Calculated properties

otherwise H-covered Si(001)-2×1, reaction PH3(g) → PH2* + H* (dissociative adsorption) at the two atoms of one dimer (bare Si and bare Si), 2.36 nm² cell by r2SCAN+rVV10 => R(P-Si) in the transition-state geometry, new bond 2.28 angstrom, R(H-Si) in the transition-state geometry, new bond 2.15 angstrom, transition-state interatomic distance of the P–H bond broken in the reaction 1.55 angstrom, lower bound on the magnitude of the imaginary frequency at the transition state 858 1/cm